Simulation summary

Mo(110)-(2×1) with 0.5 ML of O in threefold hollow sites, Mo atom (in Cl3MoO; bonded to O and 3 Cl, and to 2 O of the surface) of reacted MoOCl4 (split into Cl3MoO (on Mo and O) and Cl (on Mo)), coverage 0.89 per nm² by r2SCAN ΔSCF on r2SCAN+rVV10 geometries (remark: its lab check passed, but had no case like this; other products may be lower; less sure for a transition metal in a compound) => Mo 3d5/2 core-level binding energy (CLBE, Fermi-level reference, aligned to one measured peak) 229.45 eV, Mo 3d5/2 binding energy shift relative to the substrate peak 1.55 eV, initial-state Mo 3d5/2 chemical shift referenced to the substrate signal 1.57 eV, core-hole screening contribution to the Mo 3d5/2 BE shift relative to the substrate signal -0.02 eV